Simulation summary

La5AgZn4 in P4/mmm, (105) surface, ending in La5AgZn4 over La5AgZn4
functional: DFT (r2SCAN)
surface energy: 0.86 J/m2